| Compound | Symmetry | Case | Functional | Result |
|---|---|---|---|---|
| TiSnSe$_{4}$ (titanium tin selenide) | Imma | -0.75% isotropic strain within the (001) plane | PBEsol | maximum distance from Sn to its first-shell neighbors 2.757 Å; (001) out-of-plane strain 0.625 % |
| Sn$_{2}$GeSi$_{5}$ | Cm | +1.6% uniaxial strain parallel to [001] | PBEsol | maximum distance from Sn to its first-shell neighbors 2.697 Å; mean transverse normal strain -0.460 % |